Computed values

Task: estimate the HSE06 on r2SCAN+rVV10 geometries result for P21/c ZrO2 with 6.25% of the cations replaced by Sr, charge-balanced by O vacancies at 3.12% site concentration (σ = 0, single SQS configuration, Zr30Sr2O62) (remark: not checked against measurements).
Answer: highest filled level relative to the polar Pca21 phase's (aligned at the anions) 0.00 eV and lowest empty level relative to the polar Pca21 phase's (aligned at the anions) -0.15 eV

Q: What does HSE06 on r2SCAN+rVV10 geometries give for antipolar orthorhombic (Pbca) HfO2 with Co on 6.25% of the cation sites and compensating vacancies on 3.12% of the O sites (stress-free, one quasi-random Hf30Co2O62 cell) (remark: not checked against measurements)?
A: The highest filled level relative to the polar Pca21 phase's (aligned at the anions) is -0.12 eV and the lowest empty level relative to the polar Pca21 phase's (aligned at the anions) is -0.07 eV.

Task: estimate the HSE06 on r2SCAN+rVV10 geometries result for antipolar o-HfO2 (Pbca) with 6.25% Nd cation substitution compensated by 1.56% vacancies on the O sublattice (σ = 0, single SQS configuration, Hf30Nd2O63) (remark: not checked against measurements; 4f levels left out).
Answer: highest filled level relative to the polar Pca21 phase's (aligned at the anions) -0.09 eV and lowest empty level relative to the polar Pca21 phase's (aligned at the anions) 0.64 eV

Q: What does HSE06 on r2SCAN+rVV10 geometries give for antipolar orthorhombic (Pbca) Hf0.5Zr0.5O2 with Ge on 3.12% of the cation sites and uncompensated vacancies on 1.56% of the O sites (stress-free, one quasi-random Zr16Hf15GeO63 cell) (remark: not checked against measurements)?
A: The highest filled level relative to the polar Pca21 phase's (aligned at the anions) is -0.02 eV and the lowest empty level relative to the polar Pca21 phase's (aligned at the anions) is 0.02 eV.